Computed values

rhombohedral In2Al3As5 (11-20) surface [No. 160], 4.1 Å film; MACE-MPA-0 (machine-learned potential); surface energy: 0.48 J/m2
rhombohedral TlAlSSe (11-20) surface [No. 160], 3.7 Å film; PET-OMAD-S (machine-learned potential); surface energy: 0.14 J/m2
TiAl3-type VPd3 (100) surface, 7.6 Å film; MEAM (force field); surface energy: 2.18 J/m2
beta-Ga2O3 (100) surface [No. 12], 17.9 Å film; PBE+D3 (remark: doubtful: it includes the strain energy of another functional's geometry); surface energy: 0.70 J/m2
CoNiAl2 [P21], (100) surface, 9.1 Å film; optB88-vdW (remark: doubtful: it includes the strain energy of another functional's geometry); surface energy: 1.99 J/m2
Ru3Co [C2/m], (001) surface, 13.7 Å film; DFT-r2SCAN (remark: doubtful: it includes the strain energy of another functional's geometry); surface energy: 2.75 J/m2
rhombohedral MgCd2Zn2Te5 (11-20) surface [No. 160], 8.9 Å film; DFT-PBEsol; surface energy: 0.28 J/m2
fluorite-type PtSn2 (111) surface [No. 225], 3.7 Å film; DFT-PBEsol; surface energy: 0.74 J/m2